Computed values

TiPtGe in P-6m2 / SevenNet-0 (machine-learned potential) / second-order elastic constant C44 41.74 GPa / Hill-averaged Poisson ratio 0.412 / polycrystalline longitudinal sound velocity 4.098 km/s / aggregate shear-wave velocity V_S 1.587 km/s / Debye temperature (elastic) 214.9 K
ordered AlAs₀.₇₅Sb₀.₂₅ in P4̄m2 / PET-OMAD-S (machine-learned potential) / second-order elastic constant C44 43.86 GPa / Hill-averaged Poisson ratio 0.270 / Vickers hardness predicted by an empirical model 5.023 GPa / polycrystalline longitudinal sound velocity 5.224 km/s / aggregate shear-wave velocity V_S 2.931 km/s / Debye temperature (elastic) 335.0 K
BaSrAg₂Sb₂ in P3̄m1 / PET-OMAD-S (machine-learned potential) / second-order elastic constant C44 24.94 GPa / Hill-averaged Poisson ratio 0.239 / polycrystalline longitudinal sound velocity 3.485 km/s / aggregate shear-wave velocity V_S 2.040 km/s / Debye temperature (elastic) 219.6 K
Tl₂GeCl₅Br in I4mm / PET-OMAD-S (machine-learned potential) / second-order elastic constant C44 10.72 GPa / maximum zone-centre phonon frequency ω_max of the modelled cell 300.9 cm⁻¹ / Hill-averaged Poisson ratio 0.302 / polycrystalline longitudinal sound velocity 2.365 km/s / aggregate shear-wave velocity V_S 1.259 km/s / Debye temperature (elastic) 141.5 K